Simulation summary

LAK on r2SCAN geometries run on amorphous InGaZnO4 (cooled at 270 K/ps), In atom (bonded to 6 O; 2.58 Å from the defect) at interstitial H (charge +1; as a hydroxyl; nearest metals Zn at 2.3 Å, In at 2.6 Å, Ga at 2.6 Å, Zn at 2.7 Å and In at 3.0 Å) (remark: such values missed their lab check, which had only other elements; a learned potential made the glass; the sign means little, as η is near 1) finished: C_Q (e²qQ/h) of ¹¹⁵In = -197 MHz